First-principles data

[HSE06 (relaxed in HSE06)] hydrogen interstitial defect in amorphous In-Ga-Zn oxide of metal composition In:Ga:Zn = 2:2:1, mean over samples, Fermi level at the conduction band minimum, against ½H2 (remark: a learned potential made the glass; not checked against measurements): formation energy at the most stable site (charge +1) = -1.04 eV, formation energy at the most stable site (charge -1, counting only the hydride at -1) = 0.53 eV
[r2SCAN+rVV10] F2 on clean Cu2O(111), coverage 0.81 per nm², reacted: split into 2 × F (on Cu), 1 F-F bond opened (remark: the gap nearly closes, so it's sensitive to the cell and method; distant slab atoms move, so it may depend on the cell's size; the surface is metastable, as it has a lower form): nonlocal dispersion term of the adsorption energy = -0.10 eV